Simulation summary

Calculations on RbPrSe2 (R-3m) with the free ion's multiplets yield a free-ion μ_eff of the f ion at 300 K of 3.6 μ_B.

Calculations on the (310) surface of Hf-Zr compound HfZr2 (Cmcm, no. 63) with DFT-r2SCAN yield a surface formation energy of 1.90 J/m².

With DFT-r2SCAN, we obtain for the protactinium platinum germanide PaPt3Ge (I4mm, no. 107) a mean atomic volume of 18.4 A^3/atom.

With DFT-r2SCAN, we obtain for NaCl-type PaAs a ρ_calc of 10.52 g/cm³, a formation energy with respect to competing phases of -166 meV per atom, a cohesive energy of 5.83 eV/atom and a density of states at the Fermi energy of 0.82 per eV per atom.

Calculations on the lutetium copper indium oxide LuCu2InO4 (P-6m2, no. 187) with DFT-r2SCAN yield a magnetic moment per atom of 0.00 μB per atom.

Calculations on the barium platinum germanide BaPt2Ge2 (I4/mmm, no. 139) with DFT-r2SCAN yield an E_form of -0.77 eV/atom.

With DFT-r2SCAN, we obtain for the copper magnesium aluminum telluride Cu9Mg7Al9Te25 (P1, no. 1) a ρ_calc of 4.77 g/cm³, a formation energy with respect to competing phases of 19 meV per atom and a cohesive energy of 3.31 eV/atom.

Calculations on selenium incorporated on the bromine sublattice in orthorhombic cesium lead bromide (Pnma, no. 62) with r²SCAN+rVV10, against HSE06's band edges yield an energy of the defect's acceptor level (E_VBM = 0) of 0.84 eV and a deepest defect level measured from the nearest band edge of 0.84 eV.